{"compound": "MoOCl adsorbate on a Mo/Si-terminated (110) slab of tetragonal MoSi2", "method": "rev-vdW-DF2", "nearest-neighbour Mo_ads–Si_surf distance [Å]": 2.37, "minimum Mo(ads)-Mo(surf) bond distance [Å]": 2.84, "nearest-neighbour Cl_ads–Mo_surf distance [Å]": 2.59, "nearest-neighbour O_ads–Mo_surf distance [Å]": 2.08, "molybdenum–chlorine bond length in the adsorbate [Å]": 2.40, "molybdenum–oxygen bond length in the adsorbate [Å]": 1.81}